Calculated properties

| Crystal | Case | Theory | Remark | Result |
|---|---|---|---|---|
| amorphous gallium zinc oxide with an atomic Ga:Zn ratio of 1:5 | O atom (bonded to 4 Zn; 3.57 Å from the defect) at an O vacancy (charge +2; the missing O was bonded to 4 Zn; nearest metals Zn at 2.1 Å, Zn at 2.3 Å, Zn at 2.3 Å, Zn at 2.4 Å and Zn at 2.9 Å) | LAK on r²SCAN geometries | such values missed their lab check; a learned potential made the glass | ¹⁷O quadrupolar coupling constant C_Q -1.23 MHz |
| gas-phase ion-pair formation e⁻ + MnMe(CO) → MnMe⁻ + CO⁺ + e⁻ | - | B2GP-PLYP-D3(BJ)//ωB97X-D3(BJ) | not checked against measurements; spin-contaminated; a structure keeps a stray imaginary mode | E<sub>th</sub> (thermochemical, 0 K) 13.71 eV |